Calculated properties

Q: What does r2SCAN meta-GGA give for Cu<sub>2</sub>InAlO<sub>4</sub> (space group P-3m1)?
A: The formation enthalpy is -1.70 eV/atom.

Q: What does r2SCAN+rVV10 give for Ge<sub>2</sub>Te<sub>3</sub> (space group P-31m)?
A: The phonon MFP at 50% of cumulative κ<sub>L</sub> at room temperature from the Boltzmann transport equation with r2SCAN is 30.1 nm and the four-phonon scattering rate of heat-carrying phonons normalized to their total rate at room temperature (Boltzmann equation, r2SCAN functional) is 5.8 %.